DFT results

r2SCAN gives a (110)-oriented surface of coloradoite (mercury telluride) (9.2 Å film) a conduction band minimum below the vacuum level of 4.15 eV. Experiment gives HgTe (F-43m) an electron affinity of 5.5 eV. HSE06 gives a (110)-oriented surface of cubic boron phosphide (6.4 Å film) a conduction band minimum below the vacuum level of 4.84 eV. PBEsol gives a (100)-oriented surface of hafnium oxide [P4_2/nmc] (3.6 Å film) a conduction band minimum below the vacuum level of 2.26 eV. As measured, HfO2 (phase not stated) has an electron affinity of 2.7 eV. PET-OMat-S (machine-learned potential) predicts that a (11-20)-oriented surface of silicon carbide [R-3m] (7.7 Å film) has a surface energy per unit area of 2.53 J m⁻². Experimentally, SiC (phase not stated) has a mean surface energy of 2.8 J/m² (ceramic). r2SCAN gives a (11-20)-oriented surface of HgCdSTe [R3m] (6.5 Å film) a conduction band minimum below the vacuum level of 4.33 eV. PBE+D4 predicts that a (11-20)-oriented surface of Cd2SSe [R3m] (6.3 Å film) (remark: doubtful: it includes the strain energy of another functional's geometry) has a surface energy per unit area of 0.51 J m⁻². r²SCAN+rVV10 gives a neutral nitrogen vacancy defect (next to 2 Al and 4 Sc) in AlScN2 [Cmmm] (under +1.6% of biaxial strain in the (110) plane ({100} on the underlying cubic axes), 32-atom cell) a theoretical largest gap near E_F of 0.704 eV and a theoretical energy gap between occupied and unoccupied states of 0.000 eV. PBE gives a neutral strontium vacancy defect in Cu2HfSrSb4 [P4mm] (32-atom cell) an electronic density of states near the Fermi level (within about 0.4 eV) of 0.435 states/eV per atom. LDA predicts that Hg substituting for Al (4-fold site) in MgAl2O4 [R3m] (1 in 8) has a cell spin magnetic moment of 1 μ_B and a highest spin magnetic moment among all atomic sites of 0.221 μ_B. PBE predicts that a magnesium-on-thallium substitution in TlLi3Te3 [Pm-3m] (1 in 8) has a unit-cell parameter a of 6.004 Å, a mean dopant–neighbour distance over the 6 closest atoms of 2.940 Å and a volume change per atom of -0.982 %. r²SCAN+rVV10 gives a neutral Hf-on-Ta antisite in HfTaSe4 [P-3m1] (24-atom cell) an electronic density of states near the Fermi level (within about 0.4 eV) of 0.303 states/eV per atom. HSE06@PBE predicts that yttrium fluoride [Pm-3m] has a theoretical E_g of 9.33 eV.